| Formula | Method | Remark | Result |
|---|---|---|---|
| a single Sb adatom on Mo(100) | transition-state theory on r2SCAN+rVV10 with PBEsol's prefactor | this method missed its lab check on barriers; the slab's magnetism may be an artefact | hopping rate per path in the easiest direction at 25 °C 1.2e-08 s⁻¹; hopping rate per path in the easiest direction at 100 °C 0.00016 s⁻¹; hopping rate per path in the easiest direction at 250 °C 8.0 s⁻¹; hopping rate per path in the easiest direction at 400 °C 3200 s⁻¹ |
| Na monomer on Al(100) | transition-state theory on r2SCAN+rVV10 | this method missed its lab check on barriers | hopping rate per path in the easiest direction at 25 °C 1.1e+10 s⁻¹; hopping rate per path in the easiest direction at 100 °C 3.2e+10 s⁻¹; hopping rate per path in the easiest direction at 250 °C 1.1e+11 s⁻¹ |
| Ta monomer on Rh(110) | transition-state theory on r2SCAN+rVV10 with PBEsol's prefactor | this method missed its lab check on barriers; the adatom is metastable, as it's lower once it enters or rearranges the surface; the slab's magnetism may be an artefact | hopping rate per path in the easiest direction at 25 °C 1.8e+07 s⁻¹; hopping rate per path in the easiest direction at 100 °C 1.8e+08 s⁻¹; hopping rate per path in the easiest direction at 250 °C 2.4e+09 s⁻¹; hopping rate per path in the easiest direction at 400 °C 1e+10 s⁻¹ |
| isolated Co adatom on a pseudomorphic Rh monolayer on Cu(111) | transition-state theory on r2SCAN+rVV10 with PBEsol's prefactor | not checked against measurements; the slab's magnetism may be an artefact; the added element's arrangement is assumed; only a scale, as the barrier is under 3 kT | hopping rate per path in the easiest direction at 25 °C 2e+11 s⁻¹; hopping rate per path in the easiest direction at 100 °C 3.6e+11 s⁻¹; hopping rate per path in the easiest direction at 250 °C 7e+11 s⁻¹; hopping rate per path in the easiest direction at 400 °C 1e+12 s⁻¹ |